First-principles data

B2GP-PLYP-D3(BJ)//ωB97X-D3(BJ) run on gas-phase dissociative electron attachment e⁻ + CF3CF2CHF2 → n-C3F7⁻ + H, parent molecule: 1,1,1,2,2,3,3-heptafluoropropane (remark: not checked against measurements) finished: thermochemical threshold Eth(0 K) = 2.35 eV
PBE0-D3(BJ)//ωB97X-D3(BJ) run on gas-phase electron-impact dissociative ionization Ru(O)H + e⁻ → O⁺ + RuH + 2e⁻ (remark: not checked against measurements) finished: thermochemical threshold Eth(0 K) = 18.62 eV
PBE0-D3(BJ)//ωB97X-D3(BJ) run on the gas-phase ion-pair formation e⁻ + P(tBu)Cl2 → P(tBu)Cl⁺ + Cl⁻ + e⁻ (remark: not checked against measurements) finished: thermochemical threshold Eth(0 K) = 7.69 eV
B2GP-PLYP-D3(BJ)//ωB97X-D3(BJ) run on gas-phase dissociative ionization e⁻ + NHSiMe3 → (CH3)2SiNH⁺ + CH3 + 2 e⁻, parent molecule: trimethylsilylaminyl radical (remark: not checked against measurements) finished: thermochemical threshold Eth(0 K) = 9.97 eV